Calculated properties

## CoPdNi6 (Cmmm), gold dopant on a nickel site (Au_Ni) (site 3 of 3), 1 of 24 replaced
DFT-r2SCAN results
energy of substitution: 0.66 eV

## α-cristobalite SiO2 (P41212), V substituting for Si, 1 in 8
DFT-r2SCAN results
energy of substitution: 2.09 eV